Computed values

* Cu₂CoSe₄ in C2/m, no. 12: r2SCAN L* value 84, CIE a* -3, CIELAB b* 6, C* (CIELAB color) 6
* Mn₄ZnSnC₂ in P-6m2, no. 187: r2SCAN plasma frequency 3.04 eV, square root of the mean-square Fermi velocity 3.45 ×10⁵ m/s, product of electrical resistivity ρ and carrier mean free path λ 22.0 ×10⁻¹⁶ Ω m², ωp,min 1.06 eV, max. plasma freq. 3.64 eV, product of resistivity and electron mean free path along the most favourable axis 15.7 ×10⁻¹⁶ Ω m²
* Li₂IrPdN in P4/mmm, no. 123: r2SCAN σ_abs/V for a small spherical nanoparticle in water at λ = 400–700 nm 18 μm²/μm³, σ_abs/V for a small spherical nanoparticle in water at λ = 700–1350 nm 7.1 μm²/μm³
* TlGdSiSe4 in P21: HSE06 calculated band gap Eg 2.77 eV
* RbCeTeSe in R3m, no. 160: r2SCAN+rVV10 net spin moment 0.00 μB per atom
* In₈GaBi₆ in R-3, no. 148: r2SCAN+rVV10 electronic density of states at the Fermi level N(EF) 0.33 per eV per atom
* NaTlCoCl₄ in P2₁/m, no. 11: r2SCAN+U+rVV10 ΔE to next VB (same spin) 0.00 eV
* Ca₆Ag₂Au in Immm, no. 71: r2SCAN mean Ca Bader volume 20.9 Å³, mean Ag Bader volume 45.0 Å³, mean Au Bader volume 57.0 Å³
* Na₂CrSiO₄(CO₃) in P2₁/m, no. 11: r2SCAN+U electron band mass 5.00 m_0
* MnPt₃Ga₂ in C2/m, no. 12: r2SCAN net spin moment 0.00 μB per atom
* Ca3LaNi2 in C2/m: r2SCAN+rVV10 elastic tensor component C11 44.6 GPa, elastic tensor component C12 18.8 GPa, elastic tensor component C13 14.4 GPa, elastic tensor component C22 52.6 GPa, elastic tensor component C23 20.7 GPa, elastic tensor component C33 50.0 GPa
* Ca4RuGa in C2/c: r2SCAN magnitude of CQ(Ga) 17.9 MHz, frequency of the uppermost Ga NQR line 9.11 MHz